DFT results

SevenNet-l3i5 (machine-learned potential) predicts that monoclinic Al5N2PSbAs [Cm, monoclinic] (remark: doubtful: the cell and its end members may not have kept one structure) has an energy relative to the composition-weighted average of Al5N2PAs2 and Al5N2PSb2 in their Imm2 forms of 8.807 meV/atom.